Compound, Symmetry, Method, Remark, Computed bandgap energy [eV], measured
ordered Hg₀.₂₅Zn₀.₇₅Te, I-42m, an optimally tuned hybrid with spin-orbit coupling, -, 1.59, -
Hf₄NiRh, F-43m, r2SCAN, -, 0.00, -
CuMg3O4, Pm-3m, HSE06, -, 0.66, -
MgInCrS₄, Imma, HSE06, -, 2.49, -
AgCuHgSiS4, I-4, HSE06, -, 1.46, -
Na2VS2F, P-3m1, HSE06, -, 1.61, -
CaEuTbNbO₆, P-1, r2SCAN, 4f levels left out, 0.39, -
HfGeO₄, I4₁/amd, HSE06, -, 6.26, -
Ba₅Au₄, Cmce, PBEsol, -, 0.00, -
Ca₂Sn₃O₈, P6₃mc, HSE06, -, 3.92, -
GaAlSe₃, Cc, HSE06, -, 2.48, -
Bi₂Se₃, R-3m, HSE06+D3, -, 0.58, "band gap 0.27 eV (tetradymite, 298 K)"
L-Mg₂NF, -, HSE06, -, 3.63, -
zinc-blende GaN, F-43m, DD-r2SCANH with spin-orbit coupling, -, 3.43, band gap 3.3 eV (cubic)
ABW-type CsAlSiO₄, -, HSE06, -, 6.32, -
PrMoN₂, Pnma, HSE06, 4f levels left out, 0.00, -